[SCAN] rhombohedral ordered MgS0.5Se0.5 in R3m, #160, neutral oxygen in an interstitial position, supercell size: 32 atoms, reference: pure elements (remark: doubtful: it includes the strain energy of another functional's geometry): formation energy E_f = -0.90 eV
[PET-OMat-S (machine-learned potential)] AgInBi in Imm2, (100) surface, 6.4 Å film: surface energy per unit area = 0.24 J/m2
[HSE06@PBE] trigonal ordered Mg0.5Zn0.5Te(11-20) surface in P3m1, #156, t_film = 4.4 Å: ionization potential = 6.32 eV
[BLYP] orthorhombic ordered Ba0.5Ca0.5Si2(110) surface in C2221, #20, t_film = 19.5 Å: electron work function = 2.40 eV
[PBEsol+D3(BJ)] monoclinic CaSeS in Cc, #9, neutral vacancy on the selenium sublattice, supercell size: 24 atoms: calculated largest gap near EF = 0.844 eV, calculated electronic gap between occupied and empty levels = 0.844 eV
[PBE+D3(BJ)] rhombohedral AuSbTe2(11-20) surface in R3m, #160, t_film = 8.3 Å: DOS within ~0.2 eV of EF = 0.578 states/eV per atom
[PBEsol] tetragonal GeSi5(100) surface in I-4m2, #119, H-capped slab of thickness 5.8 Å: centre-to-centre vertical distance between the film's highest and lowest atoms other than hydrogen = 3.883 Å, shortest distance between non-H atoms = 2.344 Å
[PBEsol] tetragonal WNi intermetallic in P4/mmm, #123, (110)-oriented surface, t_film = 9.4 Å: DOS within ~0.2 eV of EF = 0.912 states/eV per atom
[PBE] trigonal Ge3C in P3m1, #156, neutral vacancy on the carbon sublattice, supercell size: 36 atoms: DOS within ~0.4 eV of EF = 0.193 states/eV per atom
[PBEsol] rhombohedral lanthanum nickel silicide (LaNi2Si) in R-3m, #166, (11-20)-oriented surface, t_film = 8.0 Å: DOS within ~0.2 eV of EF = 0.806 states/eV per atom
[PET-OMAD-S (machine-learned potential)] A15 Nb3Ge, neutral vacancy on the niobium sublattice, in the niobium-rich limit, using a cell of 32 atoms: formation energy E_f = 1.99 eV
[PBE] hexagonal MnCoPb intermetallic in P63/mmc, #194, (11-20)-oriented surface, t_film = 9.0 Å: mean nearest-neighbour (NN) spacing = 2.568 Å, film thickness measured between the outermost atomic centers = 8.521 Å, minimum interatomic distance = 2.513 Å
[r²SCAN] Li, (11-20) film, about 8 Å thick, with Y for the outermost Li: DOS within ~0.2 eV of EF = 1.272 states/eV per atom
[MACE-MPA-0 (machine-learned potential)] monoclinic KO3Cl, neutral vacancy on the chlorine sublattice, supercell size: 40 atoms, reference: pure elements: formation energy E_f = 1.65 eV
[PBE] rhombohedral yttrium scandium oxide (Y3ScO6) in R3, #146: ΔHf = -3.53 eV per atom
[LDA] orthorhombic TiPt3 intermetallic in Cmmm, #65, zirconium atom occupying a titanium lattice site, 25% Zr doping, -0.5% biaxial strain in the (110) plane: DOS within ~0.4 eV of EF = 0.458 states/eV per atom
[PBE] HfZrSiGeO8 in I-4 (remark: doubtful): hole eff. mass (directional harmonic avg.) = 1.516 mₑ
[PBEsol] MgCdZn3Se5 in Imm2, (100) surface, 4.1 Å film: ionization potential = 5.75 eV
[MACE-MPA-0+D3(BJ) (machine-learned potential)] trigonal SnZrS2Se2 in P3m1, #156, bismuth atom occupying a tin lattice site, 1/4 substitution: energy of substitution = 0.89 eV
[PBE] Cd2SeTe in R3m, neutral Cd-on-Te antisite (site 2 of 2), 32-atom cell, from the pure elements: formation energy E_f = 2.54 eV
[r²SCAN] orthorhombic SnSi5Ge6 in Pmm2, #25, neutral interstitial silicon, supercell size: 24 atoms: calculated largest gap near EF = 0.269 eV, calculated electronic gap between occupied and empty levels = 0.000 eV
[PBEsol] orthorhombic cesium sulfide (Cs2S3) in Cmc21, #36, (100)-oriented surface, t_film = 15.1 Å: E_vac − E_CBM = 2.88 eV
[PBEsol] orthorhombic YMnCo intermetallic in Imma, #74, neutral vacancy on the yttrium sublattice, supercell size: 36 atoms: DOS within ~0.4 eV of EF = 1.161 states/eV per atom, electron spin polarization in an energy window around EF = -10.88 %, total magnetic moment per cell = 31.17 Bohr magnetons, maximum spin magnetic moment on a single atom = 2.397 Bohr magnetons
[r²SCAN] tetragonal Ti5SiN8 in I-4, #82, neutral hydrogen in an interstitial position, supercell size: 28 atoms (remark: doubtful): total magnetic moment per cell = 0.408 Bohr magnetons, maximum spin magnetic moment on a single atom = 0.067 Bohr magnetons
[PBE] monoclinic zinc tin oxide (ZnSnO3) in C2/m, #12 (remark: doubtful: it includes the strain energy of another functional's geometry): ΔHf = -1.45 eV per atom
[PBE] monoclinic Ge5Si4C3 in Cm, #8: a-axis length = 13.46 Å, b-axis length = 3.523 Å, unit-cell parameter c = 8.600 Å, mass density = 4.344 g/cc, mean nearest-neighbour (NN) spacing = 2.009 Å, conventional-cell β = 106.4 °
[r²SCAN] monoclinic Zn4Cd2S3Te2Se in Cm, #8: avg. distance from Te to its 4 NNs = 2.668 Å, avg. distance from Se to its 4 NNs = 2.565 Å
[PBEsol] tetragonal ordered Hf0.5Zr0.5Se2(100) surface in I-4m2, #119, t_film = 10.5 Å: ionization potential = 5.78 eV
[WC] MoSi in P213, Bi substituting for Si, 25% Bi: DOS within ~0.4 eV of EF = 0.604 states/eV per atom
[optB88-vdW] trigonal ZrWSeTe3 in P3m1, #156: DOS within ~0.4 eV of EF = 0.434 states/eV per atom
[PBE] trigonal ordered Hf0.5Ti0.5Se2 in P-3m1, #164, antimony atom occupying a titanium lattice site, 1/4 substitution (remark: doubtful: it includes the strain energy of another functional's geometry): energy of substitution = 3.08 eV
[PBE] monoclinic Al4As3F3(010) surface in Cm, #8, t_film = 7.9 Å: mean nearest-neighbour (NN) spacing = 2.058 Å, film thickness measured between the outermost atomic centers = 7.006 Å, minimum interatomic distance = 1.717 Å